DFT results

We ran HSE06 on In2SnP in P63/mmc, hexagonal and found that its calculated band gap is 0.0 eV.
We ran LDA on BeNi2Si in P4/mmm, tetragonal and found that its formation energy is -0.5 eV atom⁻¹.
When Ru2MoAl7Co in Cm, monoclinic is calculated with PBEsol+SOC, the density of electronic states g(E) within roughly 0.4 eV on either side of the Fermi level is 0.527 states/eV per atom, the maximum local spin moment is 1.145 μ_B and the largest absolute orbital contribution to an atom's magnetic moment is 0.090 μ_B.
When ordered Hg0.6Zn0.4Te in R3m, rhombohedral is calculated with LDA (remark: doubtful: it includes the strain energy of another functional's geometry), the formation energy is -0.1 eV atom⁻¹.
When CrGaF6 in R-3 is calculated with GW (G0W0 from HSE06), the calculated band gap is 8.0 eV.
When Sc2Ga3 in Immm, orthorhombic (biaxially strained by +0.5% in the (100) plane) is calculated with PBEsol, the calculated band gap is 0.0 eV.
When HfTiV2N4 in Pmm2, orthorhombic (ε_[001] = -1.6%, uniaxial) is calculated with PBEsol, the mean atomic volume is 9 Å³/atom.
When Ti4Rh4Sb3As in P-43m, cubic is calculated with r2SCAN, the formation energy is -0.9 eV atom⁻¹.
When MgTiTe2 in P63/mmc (on the lattice of MgZrTe2) is calculated with PET-OMat-S (machine-learned potential), the B0 is 43 GPa.
When tricesium hexafluoroaluminate (Cs3AlF6) in I4/mmm, tetragonal is calculated with GW (G0W0 from HSE06), the calculated band gap is 9.6 eV.
When TiSi3O8 in P2/m, monoclinic ((001)-plane biaxial strain: +1.5%, cell clamped out of plane) is calculated with optB86b-vdW, the calculated band gap is 1.2 eV.
We ran r2SCAN on AgAu3Sn in C2/c and found that its lowest q = 0 optical phonon frequency ν_opt (minus sign if imaginary) is 29.98 cm⁻¹.